Simulation summary

Within SevenNet-l3i5 (machine-learned potential), GaN4Sc2Y [R3m] (R3m configuration, 30% heteroatomic pairs) is found to have an energy relative to the R3m order with 20% unlike pairs of 7.605 meV/atom.